Computed values

[PBEsol] clean, 2×1-reconstructed (001) face of silicon, band of the Si-Sn stretch of SnH3 bonded to Si (mixed with the motion of the slab's own bonds; one mode per cell) at the reacting site after the step SnH4(g) → SnH3* + H* (at the two atoms of one dimer (bare Si and bare Si)), 2.4 nm² surface cell (remark: the product may have lower forms; less sure, as it couples to atoms that were held): harmonic wavenumber = 370 cm^-1
[scalar-relativistic Hartree-Fock] an isolated pair of neutral Zr and Re atoms, lowest electronic state found, relative to the separate atoms (remark: not checked against measurements): interaction potential at an internuclear distance of 0.8 Å = 619.7 eV, interaction potential at an internuclear distance of 0.9 Å = 372.4 eV, interaction potential at an internuclear distance of 1 Å = 225.5 eV
[ωB97X-D3(BJ)] gaseous PMe2(NHtBu), name: (tert-butylamino)dimethylphosphine: zero point energy (ZPE) = 5.870 eV
[r2SCAN] C11b MoSi2(110) / 4 atomic planes of bcc Mo(110) / C11b MoSi2(110) junction, written from the bottom layer up, lattice-matched with 4:10:4 surface cells, strains up to 0.9%, close-packed rows misoriented by 4° at the lower interface and 4° at the upper (remark: an idealized interface): interlayer spacing (between the Mo and the upper MoSi2) = 2.31 Å, smallest nearest-neighbour Mo–Si separation between molybdenum and the upper MoSi2 crystal = 2.59 Å, shortest Mo-Mo distance (between the Mo and the upper MoSi2) = 2.73 Å
[PBEsol ΔSCF on r2SCAN+rVV10 geometries] bare NiSi(010), in the setting Pnma, whose b is the shortest axis, C atom (bonded to H and 2 C, and to Si of the surface) of intact adsorbed thiophene, coverage 0.89 per nm² (remark: its lab check passed, but had no case like this; the thin slab distorts; the surface is metastable, as it has a lower form): C 1s core-level binding energy relative to E_F (calibrated against one experimental peak) = 284.57 eV
[optB88-vdW//r2SCAN+rVV10] bare Ru(0001), (2,4-dimethylpentadienyl)(ethylcyclopentadienyl)ruthenium adsorbed on a full inhibitor layer of pyridine (bound by pyridine → pyridine*; 2.5 per nm²), less one molecule per cell,, 1.57 nm² cell (remark: not checked against measurements): adsorption energy of the intact molecule, negative when bound = -1.13 eV
[optB88-vdW//rev-vdW-DF2] the reaction CH3C(CH)OH* → CH2C(CH)OH* + H* on Rh(111) (remark: not checked against measurements): reaction energy relative to isolated adsorbed species, without coadsorbate interactions = -0.08 eV
[ωB97M-V//ωB97X-D3(BJ)] gas-phase ion-pair formation e⁻ + MoO2Cl(NMe2) → MoO2(NMe2)⁺ + Cl⁻ + e⁻ (remark: not checked against measurements): thermochemical onset at 0 K = 8.76 eV
[HSE06 on r2SCAN geometries] amorphous gallium zinc oxide with an atomic Ga:Zn ratio of 5:1, O atom (neighbours Ga at 1.93 Å (which has 4 O), Ga at 1.94 Å (4 O), Ga at 2.13 Å (4 O), Ga at 2.16 Å (4 O); 1.75 Å from the defect) at an O vacancy (charge +1; the missing O was bonded to 2 Ga and 2 Zn; nearest metals Ga at 2.0 Å, Ga at 2.1 Å, Zn at 2.5 Å, Zn at 2.7 Å and Ga at 3.1 Å) (remark: a learned potential made the glass; this form is never the stable one in HSE06): s-orbital spin population in the atom's PAW sphere = 0.026 electrons, p spin population ρ_p inside the atom's PAW sphere = 0.043 electrons
[r2SCAN+rVV10] zinc blende Al0.67Sc0.33N with Mg on 8.33% of the cation sites and Ti on 8.33% of the cation sites, stress-free, one quasi-random Al24Sc16Ti4Mg4N48 cell: effective coordination number of aluminum = 4.0, average bond length of Al = 1.914 Å, effective coordination number of scandium = 3.9, average bond length of Sc = 2.073 Å, effective coordination number of magnesium = 4.0, average bond length of Mg = 2.081 Å
[r2SCAN ΔSCF] m-zirconia, Cl on the O site, charge +1, on the O site with 3 Zr at 2.05 to 2.16 Å, atom: Zr with 6 O at 2.04 to 2.25 Å and 1 Cl at 2.63 Å, 2.6 Å from the defect (remark: such values missed their lab check, which had only other elements): Zr 3d XPS chemical shift relative to the defect-free host = 0.33 eV, initial-state term of ΔE_B(Zr 3d) (defective minus perfect crystal) = 0.40 eV, final-state contribution to the Zr 3d core-level shift relative to the perfect crystal = -0.07 eV
[r2SCAN+rVV10] W (110), bare, bis(cyclopentadienyl)dimethylhafnium adsorbed on a full inhibitor layer of butylphosphonic acid (bound by BuPO3H2 → PC4H10O3* + ½ H2; 5.4 per nm²), less one molecule per cell,, surface cell area 1.48 nm² (remark: its electronic state is in doubt; the reference layer relaxed to a lower form): shortest H···H distance between the molecule and an inhibitor = 2.33 Å, vertical distance of the precursor's Hf above the undisturbed layer's highest heavy atom = 3.3 Å, net QTAIM (Bader) charge of the adsorbed species = 0.01 e